Computed values

amorphous 3:2:1 indium-gallium-zinc oxide, O atom (neighbours In at 2.07 Å (which has 4 O), In at 2.11 Å (5 O), In at 2.26 Å (6 O); 2.43 Å from the defect) at interstitial H (charge 0; as H on metal; nearest metals Ga at 1.9 Å, In at 2.4 Å, In at 2.5 Å, In at 2.6 Å and Ga at 2.9 Å) / r²SCAN (remark: a learned potential made the glass; this form is never the stable one in HSE06) / isotropic ¹⁷O hyperfine coupling: -19.5 MHz / principal ¹⁷O hyperfine value (smallest in size): -7.5 MHz / principal ¹⁷O hyperfine value (middle in size): -8.1 MHz / principal ¹⁷O hyperfine value (largest in size): -42.8 MHz
non-crystalline InGaZnO₄, Zn atom (bonded to 4 O; 3.57 Å from the defect) at an O vacancy (charge 0; the missing O was bonded to 2 In and 2 Zn; nearest metals In at 1.7 Å, Zn at 1.8 Å, In at 2.4 Å, Ga at 3.0 Å and Zn at 3.5 Å) / HSE06 on r2SCAN geometries (remark: such values missed their lab check; a learned potential made the glass; includes a lasting rearrangement of the glass) / quadrupole coupling C_Q of ⁶⁷Zn: 17.4 MHz
gas-phase dissociative electron attachment e⁻ + MoCl3(NMe2) → MoCl2(NMe2) + Cl⁻ / PBE0-D3(BJ)//ωB97X-D3(BJ) (remark: not checked against measurements) / thermochemical threshold energy at 0 K: -0.09 eV
amorphous 2:1:1 indium-gallium-zinc oxide, O atom (bonded to 1 In, 1 Ga and 2 Zn; 3.74 Å from the defect) at interstitial H (charge +1; as a hydroxyl; nearest metals Ga at 2.5 Å, In at 2.7 Å, In at 3.0 Å, In at 3.3 Å and Zn at 3.5 Å) / r²SCAN (remark: not checked against measurements; a learned potential made the glass; without the cell's charged background, about 0.2 eV higher per unit of positive charge; with the core hole its sign may differ) / initial-state O 1s binding-energy shift (relative to its element's mean in the defect-free film): 0.75 eV / initial-state O 1s binding-energy shift (relative to the same atom without the defect): 0.15 eV
Si2N2O (Cmc21), Zn on Si's site, charge 0, spin 1, about C1 symmetry, nucleus: Zn with 1 O at 1.82 Å and 3 N at 1.92 to 1.99 Å, part of the defect, 1.95 Å from the atom with the most spin / HSE06 / quadrupole coupling eQVzz/h of ⁶⁷Zn: 22.5 MHz / field-gradient asymmetry η: 0.68 / net spin on the atom (in its Voronoi cell): 0.035 electrons / net s spin on the atom (in its PAW sphere): -0.010 electrons / net p spin on the atom (in its PAW sphere): -0.013 electrons / net d spin on the atom (in its PAW sphere): 0.056 electrons
reaction SiBr3Cl* → SiBr2Cl* + Br* on Si-terminated ZrSi2(021) (axes c < a < b) / harmonic transition-state theory on rev-vdW-DF2 (remark: this method missed its lab check on barriers) / log10 of the forward rate constant in s⁻¹ (200 °C): 11.8 / log10 of the forward rate constant in s⁻¹ (300 °C): 12.0 / log10 of the forward rate constant in s⁻¹ (400 °C): 12.1 / log10 of the backward rate constant in s⁻¹ (300 °C, per site at unit coverages): -4.4 / log10 of the reaction probability per collision from the gas (300 °C): -1.2
HfCp2Me2 adsorbed on β-Si3N4(0001) with 6.0 F and 6.0 NH per nm², coverage 0.67 per nm², reacted: split into HfC11H13F (with F from the surface, unbound) and CH3 (on Si), 1 Hf-C bond opened / r2SCAN+rVV10 (remark: not checked against measurements; other products may be lower) / reactive adsorption energy from the gas (negative if exothermic): -1.49 eV
thermal ALD of Al₃Ti on Al-terminated Al₃Ti(110) using TiI₄ and then Al(CH₃)₃, doses: 10 Pa for 2 s then 100 Pa for 10 s, with 5 s purges / a mean-field microkinetic model on r2SCAN+rVV10//rev-vdW-DF2 (worse than guessing on published processes) (remark: this model missed its lab check; saturation is unsure, as dense layers rebuild the surface; no growth of Al3Ti, with solid TiC favoured; that may be false, as this functional puts deposition too far uphill; not yet steady) / net Al growth per cycle (100 °C): 0.00 atoms/nm² / net Ti growth per cycle (100 °C): 0.011 atoms/nm²
the gas-phase reaction TaI4 → TaI3 + I / PBE0-D3(BJ) / Ta-I distance to the leaving ligand in the reactant: 2.613 Å / total Wiberg-Mayer bond order to the leaving ligand: 1.16 / relaxed force constant of the bond that breaks: 195 N/m / Bader charge on the leaving ligand in the reactant: -0.43 e / electronic dissociation energy to unrelaxed fragments: 365 kJ/mol
zero-bias MIM junction of FE HfO₂(001) (Pca2_1) with Mo(110) on both sides, 8 cation layers thick, bcc Mo strained to match the film, single domain with abrupt interfaces, polarization relative to cubic fluorite / r2SCAN+rVV10 (remark: not checked against measurements) / lower principal strain of the electrode to fit the film (positive if tensile): 0.3 % / higher principal strain of the electrode to fit the film (positive if tensile): 2.1 %
amorphous 4:1:1 indium-gallium-zinc oxide, In atom (bonded to 5 O at 2.04 to 2.33 Å), no defects, quench #4 / HSE06 on r2SCAN geometries (remark: such values missed their lab check, which had only other elements; a learned potential made the glass) / quadrupole coupling C_Q of ¹¹⁵In: -327 MHz
a-InGaO (In:Ga = 1:5), Ga atom (neighbours O at 1.86, 1.88, 1.94, 1.97 and 2.25 Å; nearest metal Ga at 3.02 Å; 4.72 Å from the defect) at an O vacancy (charge +1; the missing O was bonded to 1 In and 2 Ga; nearest metals Ga at 1.7 Å, In at 1.9 Å, Ga at 2.3 Å, Ga at 3.2 Å and Ga at 3.4 Å) / r²SCAN (remark: not checked against measurements; a learned potential made the glass; this method's Ga and In couplings were 30 to 70% too small in two measured radicals; the isotropic part lacks core polarization; this form is never the stable one in HSE06) / isotropic ⁶⁹Ga hyperfine coupling: 66.3 MHz / principal ⁶⁹Ga hyperfine value (smallest in size): 64.0 MHz / principal ⁶⁹Ga hyperfine value (middle in size): 64.2 MHz / principal ⁶⁹Ga hyperfine value (largest in size): 70.9 MHz
β-gallium(III) oxide (C2/m), phosphorus substitutional on oxygen, charge +2, spin 1/2, on the O site with 3 Ga at a mean 1.91 Å, about C1 symmetry, nucleus: Ga with 3 O at 1.80 to 1.85 Å and 1 P at 2.24 Å, 2.24 Å from the atom with the most spin / PBEsol on HSE06 geometries (remark: this charge is never the stable one) / quadrupole coupling eQVzz/h of ⁶⁹Ga: 15.7 MHz / net spin on the atom (in its Voronoi cell): 0.011 electrons
a-InZnO (In:Zn = 1:1), Zn atom (bonded to 4 O and 1 H; to 4 O without the defect; 1.81 Å from the defect) at interstitial H (charge -1; as H on metal; nearest metals Zn at 1.7 Å, Zn at 1.8 Å, In at 2.8 Å, Zn at 2.9 Å and Zn at 3.1 Å) / r²SCAN (remark: such values missed their lab check; a learned potential made the glass; usually not the lowest form at this charge) / quadrupole coupling C_Q of ⁶⁷Zn: 21.9 MHz / field-gradient asymmetry η: 0.44
Rh(acac)(CO)₂/O₂ thermal ALD process for Rh on Rh(111), doses: 10 Pa for 2 s then 100 Pa for 10 s, with 5 s purges, acac: acetylacetonate / a mean-field microkinetic model on r2SCAN+rVV10//rev-vdW-DF2 (worse than guessing on published processes) (remark: this model missed its lab check; depends on steps whose barriers are unknown; the model has no sink for the precursor's carbon, so any that stays limits growth; the slab's lower magnetic state isn't used) / lowest temperature of the ALD window (scanned from 50 to 400 °C): 225 °C
gaseous TaF5(C2H4), name: (ethylene)pentafluorotantalum / ωB97X-D3(BJ) / shortest Ta-F distance (center to ligand): 1.844 Å / longest Ta-F distance (center to ligand): 1.886 Å / Ta-C distance (center to ligand): 2.831 Å / smallest C2H4-Ta-F angle: 77 degrees / largest C2H4-Ta-F angle: 180 degrees / smallest F-Ta-F angle: 89 degrees
clean Cu(111), reaction HfCp(NMe2)3 → C11H22HfN3* + H* (by C-H scission; HfCp(NMe2)3 = (cyclopentadienyl)tris(dimethylamido)hafnium) at a full inhibitor layer of CF3COOH (bound by CF3COOH → C2O2F3* + ½ H2; 6.1 per nm²), less one molecule per cell,, simulation cell cross-section 1.48 nm² / optB88-vdW//r2SCAN+rVV10 (remark: not checked against measurements; an unconfirmed saddle; the adsorbed precursor is ionized, so this holds only at about one per cell; the inhibitors move aside, over an unknown barrier) / activation barrier (from the adsorbed state): 0.96 eV
bare (110) face of RuAl, C atom (bonded to H, C and S, and to Ru of the surface; one of 2 alike) of intact adsorbed thiophene, surface concentration Γ = 1.00 nm⁻² / PBEsol ΔSCF on r2SCAN+rVV10 geometries (remark: its lab check passed, but had no case like this; at best metastable, as a reacted form is lower) / core-level C 1s binding energy (from the Fermi level, calibrated to one measured line): 284.41 eV
pre-reaction complex for MoO₂Br₂ + SiH₃NHSiH₃ → MoO(N(SiH₃)₂)(OH)Br₂ in the gas phase, singlet; second reactant: a molecular model of an imide bridge; surface modeled: silicon nitride / PW6B95-D3(BJ)//ωB97X-D3(BJ) (remark: not checked against measurements) / enthalpy at 298 K relative to the separated reactants: -35.7 kJ/mol
gaseous FeCpCl, name: chloro(cyclopentadienyl)iron / binary-encounter-Bethe (BEB) theory on Hartree-Fock orbitals with an ωB97M-V threshold (remark: not checked against measurements; Hartree-Fock's electronic state may differ from DFT's) / peak total electron-impact ionization cross section: 16.3 Å² / electron energy at the peak of the ionization cross section: 76 eV
Cl on O's site in amorphous In-Ga oxide (In:Ga = 1:1), mean over sites, Fermi level at the conduction band minimum, against ½Cl2 and ½O2 / HSE06 (remark: a learned potential made the glass; not checked against measurements) / formation energy (charge +1): 2.15 eV
B3 aluminium phosphide, boron interstitial / DD-RSH-CAM (remark: a lower state may be missing; this method missed its lab check) / transition level above valence band (+1/0): 1.90 eV / transition level below conduction band (+1/0): 0.59 eV / transition level above valence band (0/-1): 2.21 eV / transition level below conduction band (0/-1): 0.28 eV
gas-phase dissociative ionization e⁻ + AlMe(PH3) → AlMe + PH3⁺ + 2 e⁻ / CCSD(T)//ωB97X-D3(BJ) (remark: not checked against measurements) / thermochemical threshold energy at 0 K: 9.90 eV
w-aluminum nitride, carbon interstitial, charge +3, spin 1/2, about C3v symmetry, nucleus: Al with 4 N at 1.87 to 1.92 Å, 3.94 Å from the atom with the most spin, mean of 3 alike / HSE06 (remark: this charge is never the stable one; a lower, rearranged state exists; the isotropic part lacks core polarization) / principal ²⁷Al hyperfine value (smallest in size): 3.10 MHz / principal ²⁷Al hyperfine value (middle in size): 3.37 MHz / principal ²⁷Al hyperfine value (largest in size): 4.08 MHz